TASK run on defect complex of an oxygen vacancy and an added sulfur atom near the a-Al2O3/a-InGaZn4O7 heterointerface, depth in a-Al2O3 = 0.2 Å, relative to interface 1 (remark: one site in one model; one charge is only metastable; the glass itself may hold the carrier; includes a wider rearrangement of the stack; the same calculation in HSE06 missed its lab check) finished: thermodynamic charge-state transition energy (+3/+2) measured from the valence band top of amorphous InGaZn4O7 = -0.83 eV
r²SCAN run on near-interfacial H_i defect in an a-HfO2/a-InGaZn4O7 stack, 2.7 Å from interface 1 in a-HfO2, bonded to 1 O for q = +1 and to 1 Ga + 1 Zn for q = -1 (remark: one site in one model; one charge is only metastable; its depth differs with its charge; the same calculation in HSE06 missed its lab check) finished: thermodynamic charge-state transition energy (+1/-1) measured from the valence band top of amorphous InGaZn4O7 = 2.54 eV